Calculated properties

Crystal	Space group	System	Functional	Remark	Result
CH3NH* → CH3N* + H* step on the (101) face of Al/Cu-terminated θ-CuAl2	-	-	r2SCAN+rVV10//rev-vdW-DF2	the same calculation in rev-vdW-DF2 missed its lab check	activation barrier relative to the adsorbed reactant 1.58 eV
bare cubic TaN(100), distorted	-	F atom (bonded to W, and to Ta of the surface; F-W 2.02 Å, F-surface Ta 2.33 Å) of intact adsorbed WF6, coverage 0.65 per nm²	RPBE ΔSCF on r2SCAN+rVV10 geometries	not checked against measurements; the thin slab distorts; the surface is metastable, as it has a lower form; a lower magnetic state wasn't used; the slab is probably too thin, so it may be 0.4 eV off; a bond of the surface opens	BE(F 1s) + Φ(adsorbate-free surface) − BE(F 1s, F bonded to W in WF6 gas) -5.63 eV
Ti substituted at the Ni position in non-crystalline Ni50Ta50	-	site-averaged	r2SCAN meta-GGA	not checked against measurements; a learned potential made the glass; some hops end in hardly any well; only 1 site gave a value; sites were chosen for an easy hop of the host's atom	activation barrier for a jump into an adjacent vacant Ni site 2.76 eV
the gas-phase ligand exchange HfHF3 + SiH4 → HfH2F2 + SiH3F	-	-	ωB97X-D3(BJ)	-	distance between the Hf and F atoms of the reacting bond in the first reactant 1.90 angstrom; Mayer bond index for the Hf-F bond that reacts in the first reactant 0.99; Hirshfeld charge of Hf in the first reactant 0.96 e; bond distance d(Si–H) (reactant 2, reacting bond) 1.48 angstrom; Mayer bond order (MBO) of the reactive Si–H bond in the second reactant 0.96; silicon partial charge in reactant 2 (Hirshfeld scheme) 0.29 e
reaction CoCp(CO)2* → CoCp(CO)* + CO* on Co/Si-terminated CoSi(100) precovered with 20.5 Co per nm²	-	A = 1.56 nm²	optB88-vdW//rev-vdW-DF2	the same calculation in rev-vdW-DF2 missed its lab check on clean surfaces' barriers; no saddle was found on the path	maximum energy along the proposed reaction path, relative to the gas-phase reactant -3.08 eV
bare (10-10) face of GaN	-	Cl atom (bonded to Si; Cl-Si 2.09 Å; one of 2 alike) of intact adsorbed Si2Cl6, θ = 1.01 nm⁻²	HSE06 ΔSCF on r2SCAN+rVV10 geometries	not checked against measurements; partly dissociated, with a bond stretched by over 18%; at best metastable, as a reacted form is lower	chemical shift ΔEb of the chlorine 2p3/2 binding energy relative to chlorine bonded to silicon in Si2Cl6 vapour -1.90 eV
wurtzite ZnO	P63mc	S migration by the interstitial mechanism, path: the lowest for long-range travel within one plane, charge +2	DFT (PBEsol)	a rival form or path lies close; not checked against measurements	lowest eigenvalue of the saddle-point elastic dipole tensor relative to the orientation-averaged ground state (positive for lattice expansion) -8.1 eV; intermediate principal component of the activation elastic dipole, saddle point minus orientation-averaged ground state (positive if it expands the crystal) -5.4 eV; highest principal value of the activation elastic dipole tensor (saddle point minus orientation-averaged ground state, positive for expansion) -2.4 eV
reaction Ni(tmeda)Cl2* → NiCl2* + tmeda* on Ni/Si-terminated NiSi(111) precovered with 5.2 Cl per nm²	-	1.54 nm² cell, tmeda: tetramethylethylenediamine	r2SCAN+rVV10//rev-vdW-DF2	the same calculation in rev-vdW-DF2 missed its lab check on clean surfaces' barriers; the layer rearranges into a higher form than its reference, and a lower one may exist; the search may have missed a lower arrangement of the layer; the path may rise further; any barrier to entering the layer is left out; only an estimate, as no saddle converged; may be bound too weakly, as this method favours another spin; the top lies below the separated reactants or products	apparent activation energy relative to the gas-phase reactant -0.95 eV
ordered Ga0.25Al0.75P	P-43m, no. 215	Fe atom occupying an Al lattice site, ordered phase of the alloy	HSE06 hybrid DFT	less sure for a partly filled d or f shell; this method missed its lab check	(0/-) thermodynamic transition level above the valence band edge 1.02 eV; (0/-) thermodynamic transition level below the conduction band edge 1.29 eV
wurtzite AlN	P6_3mc, no. 186	Pt atom occupying an Al lattice site, charge -2, spin 1/2, about C1 symmetry, nucleus: Pt with 3 N at 2.06 to 2.18 Å, part of the defect and with the most spin	r2SCAN on HSE06 geometries	transition-metal guests' couplings missed their lab check; much of the isotropic part may be the PAW potential's error; the orbital term is left out, and may be large; in a test radical the isotropic part was over 25% off the all-electron value	isotropic hyperfine interaction a_iso with platinum-195 -589 MHz
dissociation step H2(a) → 2 H(a) over Mo(321) with an acac surface density of 2.4 nm⁻²	-	1.67 nm² cell, acac: acetylacetonate	rev-vdW-DF2	this method missed its lab check on clean surfaces' barriers	reverse reaction barrier with respect to separately adsorbed products 1.19 eV; apparent activation energy relative to the gas-phase reactant -0.33 eV
amorphous indium gallium zinc oxide with an atomic ratio of In:Ga:Zn = 3:2:1	-	O atom (neighbours Ga at 1.81 Å (which has 4 O), Zn at 1.98 Å (5 O), In at 2.09 Å (5 O); 2.96 Å from the defect) at an O vacancy (charge +2; the missing O was bonded to 3 In and 1 Ga; nearest metals Ga at 2.1 Å, In at 2.3 Å, In at 2.4 Å, In at 2.8 Å and Zn at 2.9 Å), broadening width 1 eV, energies corrected to reproduce the experimental peak in ZnO	LAK with a full core hole on r2SCAN geometries	not checked against measurements; a learned potential made the glass; includes a lasting rearrangement of the glass	O K-edge absorption intensity at the top of peak 1 of 3 (as a cross section) 0.96 Mb; O K-edge XAS peak cross-section (peak 2 of 3) 0.75 Mb; O K-edge absorption cross section at the 3rd of 3 peaks 0.36 Mb
monolayer WSe2	-	one impact of a neutral 25 eV Ar atom, incidence angle 0°, b = 1.12 Å from the topmost Se and b = 1.16 Å from W 1.7 Å below the top, T_slab = 0 K, depth below the uppermost host atom, negative above	r2SCAN molecular dynamics	one trajectory, not a mean	projectile kinetic energy at 1.2 fs 25.02 eV; projectile kinetic energy at 7.1 fs 24.93 eV; projectile kinetic energy at 13 fs 24.17 eV; projectile kinetic energy at 19.2 fs 20.52 eV; projectile kinetic energy at 26.4 fs 11.17 eV; projectile kinetic energy at 39.6 fs 3.23 eV
Al2O3/4H-SiC(0001) interface with one nearby Si atom replaced by C	-	within the 4H-SiC layer, 0.6 Å from its C-polar (000-1) face adjoining Al2O3 at interface 2, site bonded to 4 C	TASK	one site in one model; shallow levels aren't counted; includes a wider rearrangement of the stack	equilibrium defect charge at EF − EV = 0, referenced to the 4H-SiC valence band 2 e; lowest-formation-energy charge state at the 4H-SiC conduction band minimum -2 e
a 4-atom Mg cluster on Si(100)-(2×1), with one H on each dimer atom	-	unreacted with the surface	HSE06+D3(BJ)//r2SCAN+rVV10	the same calculation in r2SCAN+rVV10 missed its lab check; rests on an intact structure that is metastable against reacting with the surface; the program warned about an electronic state	relative energy of the upright or heaped isomer with respect to the flat-lying isomer 0.31 eV
the reaction Ru(CH2CHCH2)2(cod)* → Ru(CH2CHCH2)(CH2CCH2)(cod)* + H* on Ru(0001) precovered with 7.5 NH per nm²	-	1.59 nm² cell, cod: 1,5-cyclooctadiene	RPBE//rev-vdW-DF2	the layer has a lower arrangement that the search missed; the reactant is unbound in this method, so this means little	activation barrier relative to the adsorbed reactant 1.68 eV
elementary reaction SiCl2N(CH3)2* → N(CH3)2* + SiCl2* on the Sc–Si termination of ScSi(010) (indices for a cell with c < a < b)	-	-	RPBE//rev-vdW-DF2	further bonds break past the saddle	activation barrier relative to the adsorbed reactant 0.86 eV
monoclinic HfO2	P21/c	Sc on Hf's site next to interstitial H, charge -1, spin 1/2, about C1 symmetry, nucleus: Hf with 7 O at 2.08 to 2.24 Å, 3.34 Å from the atom with the most spin	PBEsol on HSE06 geometries	hardly checked against measurements for such a metal; this charge is never the stable one; the orbital term is left out, and may be large; the isotropic part lacks core polarization	A_iso(¹⁷⁷Hf) -8.11 MHz; ¹⁷⁷Hf anisotropic hyperfine parameter b (A∥ = a + 2b) 4.48 MHz
gaseous GaH2(NMe2)	-	name: (dimethylamido)dihydridogallium	binary-encounter-Bethe (BEB) theory on G0W0 levels//ωB97X-D3(BJ)	not checked against measurements	electron energy at the peak of the ionisation cross section 74 eV
InAl3P4	P-43m	Nb on Al's site, an ordered alloy	HSE06 hybrid DFT	less sure for a partly filled d or f shell; the host's gap may be too narrow	(+/0) thermodynamic transition level above the valence band edge 1.02 eV; (+/0) thermodynamic transition level below the conduction band edge 1.38 eV
CH4 adsorbed on hydroxylated α-Al2O3(0001), with 5.1 terminal OH and 5.1 bridging OH per nm²	-	coverage 0.73 per nm², intact	r2SCAN+rVV10	-	total Bader charge summed over the adsorbate atoms, net of nuclear charge 0.00 e; vacuum level shift ΔE_vac due to adsorption -0.01 eV
amorphous Hf2Si2O5N2	-	reaction Hf-O + H2 → Hf-H + H-O of one molecule with one Hf-O bond, at one 2.11 Å bond picked for a low product, with the attacked Hf bonded to 4 O and 2 N, and the leaving O to 3 Hf at angles of 91° and 122° to the bond	PBE0-D3(BJ) on r2SCAN+rVV10 geometries	barely checked against measurements; a learned potential made the glass; probably about 0.2 eV too low, to judge by coupled cluster on molecules; the search is unsure in glasses with a metal	barrier height ΔE‡ relative to the infinitely separated molecule and glass 1.27 eV; barrier to reaction from the molecule's energetically most favourable state beside the bond 0.50 eV
Ir(111) with one fcc-bound O atom per four top-layer Ir atoms (2×2 periodicity)	-	surface Ir atom (bonded to 9 Ir, and to C and Co of the adsorbate; 1.1 Å below the adsorbate-free surface's top heavy atom) beside reacted Co(CO)3(NO) (split into C2CoNO3 (on Ir) and CO (on Ir and O)), θ = 0.98 nm⁻²	RPBE ΔSCF on r2SCAN+rVV10 geometries	its lab check passed, but had no case like this; other products may be lower	Ir 4f7/2 binding energy (referenced to the Fermi level, calibrated to one measured line) 60.64 eV; iridium 4f7/2 core-electron binding energy shift (ΔCEBE) from the same level in the substrate -0.17 eV
a 3-atom In cluster on bare TaC(100)	-	lowest form found, unreacted with the surface	DFT (PBEsol)	the same calculation in r2SCAN+rVV10 missed its lab check	energy per atom to break the cluster up completely into isolated adatoms on the surface 0.29 eV; E_detach (one atom to an isolated adatom) 0.34 eV; mean adsorption energy per atom relative to free atoms (positive = exothermic) 2.77 eV